Computed values

trigonal WSnCaO6 (space group P312) by HSE06 → ΔHf -2.24 eV per atom
rhombohedral Ag3Ir2 (space group R-3m) by SevenNet-l3i5 (machine-learned potential) → ΔHf 0.32 eV per atom
tetragonal CuNa2SbS4 (space group I-42m) by HSE06 → ΔHf -0.63 eV per atom
orthorhombic V2BC (space group Amm2) by N12 → volume 8.4 Å³ per atom
trigonal Na2K3RbAs2 (space group P3m1), under uniaxial strain of -2% in the [11-20] direction by PET-OMat-S (machine-learned potential) → wavenumber of the lowest-lying optical phonon at the Brillouin zone centre (negative if imaginary) 47.31 1/cm
monoclinic Ga4Te5S (space group Cm) by r2SCAN+D3(BJ) (remark: doubtful: it includes the strain energy of another functional's geometry) → ΔHf -0.45 eV per atom
ThCr2Si2-type Ir2GdSi2, -2% (001) biaxial strain by r2SCAN → mean density of states in a window of roughly ±0.4 eV centred on EF 0.296 states/eV per atom, highest Γ-point phonon frequency of the simulation cell 475.0 1/cm, maximum spin magnetic moment on a single atom 7.179 Bohr magnetons, E_strain 17.55 meV atom⁻¹, average in-plane stress (tensile positive) -8.680 GPa
rhombohedral VO (space group R-3m) by r2SCAN (remark: without LO-TO splitting) → ω_max(Γ) 457 1/cm
rhombohedral InSi2 (space group R-3m) by PBEsol → θD from the mean sound velocity 301.2 K
hexagonal Ni2Y2Te (space group P-6m2), +1% (0001) biaxial strain by HSE06 → wavenumber of the lowest-lying optical phonon at the Brillouin zone centre (negative if imaginary) 62.91 1/cm
Ti2AgAl3 (space group Cmmm), -0.75% biaxial strain in the (010) plane by r2SCAN (remark: without LO-TO splitting) → ω_max(Γ) 352 1/cm
1T-PtS2, +2.25% shear deformation between [1-100] and [0001] by PBEsol0 → calculated minimum vertical band gap 2.306 eV